Crystal, Space group, Method, Bulk modulus [GPa]
In2GaAlS6, "P-6m2, no. 187", DFT-r2SCAN, 85